First-principles data

GGA-PBEsol run on Ca2 Ge3 O8 (space group No. 12) finished: volume per atom = 12 Å^3/atom
r2SCAN+rVV10 run on In1 Nb1 O8 Te2(1 1 0) (space group No. 29) finished: surface energy γ = 1.1 J/m^2
RPBE run on Ce3 P2 Te1(10-12) (space group No. 164) finished: RPBE-calculated nitrogen adsorption energy ΔE_N* = -0.27 eV
HSE06 hybrid DFT run on Cu2HgIn2S5 (space group Cm) finished: heat of formation = -0.6 eV/atom
HSE06 hybrid DFT run on magnesium niobium oxide Mg3Nb6O11 (space group No. 164), neutral V_{O}, O-rich finished: formation energy E_f = 5.2 eV
r2SCAN+rVV10 run on C1 Cl1 Th1 (space group No. 12) finished: rigidity modulus = 22 GPa, modulus of elasticity = 56 GPa
GGA-PBEsol run on TaV3C (space group Pnma) finished: volume per atom = 12 Å^3/atom
r2SCAN meta-GGA run on ruthenium selenide RuSe2 (space group No. 58) finished: K_0 = 141 GPa
r2SCAN meta-GGA run on niobium silicide NbSi (space group No. 63) finished: heat of formation = -0.6 eV/atom
r2SCAN meta-GGA run on Pb16PdZr12Ti3O48 (space group P1), (110) surface (remark: perhaps lowered by a distortion) finished: surface energy γ = 1.1 J/m^2
HSE06, as a correction to r2SCAN+rVV10 run on Cd3 Se1 Te2(0 1 0) (space group No. 9) finished: ionisation energy calculated with HSE06 = 5.80 eV, E_vac − E_C (HSE06) = 4.25 eV
the study of adsorption in HSE06+D4 (starting from r2SCAN's structures) run on cubic BaSnO3(2 1 1) finished: hydrogen adsorption energy E_ads at the HSE06-D4 level = -0.727 eV
r2SCAN, with faces that a learned potential relaxed and DFT didn't run on C16 Zr2Rh finished: E_f (5 nm NP, from slabs relaxed by MLIP, not DFT) = -0.269 eV/atom
HSE06 hybrid DFT run on geikielite (MgTiO3) finished: calculated minimum direct band gap = 5.34 eV [measured: band gap = 3.7 eV (geikielite)]
r2SCAN meta-GGA run on Hf-Co-Al compound HfCoAl2 (space group No. 63) finished: bulk resistivity at room temperature = 27 μΩ-cm
r2SCAN+rVV10 run on ordered CdTe0.25Se0.75 (space group No. 25) finished: volume per atom = 30 Å^3/atom